In experiments on Pt (Fm-3m), the bulk modulus is 279 GPa. According to PBE, fcc Pt has a bulk modulus of 250 GPa.
According to PBEsol, rhombohedral RbO3Cl (R3m) (constrained to the RbO3Br lattice) has a bulk modulus of 15 GPa.